DFT-PBEsol run on MgCdCu2O4 (space group No. 160) (remark: doubtful) finished: formation energy from the elements = -1.08 eV atom⁻¹
rMS-RPBEl run on Pb4SSe2Te (space group No. 99) (remark: doubtful: it includes the strain energy of another functional's geometry) finished: formation energy from the elements = -0.39 eV atom⁻¹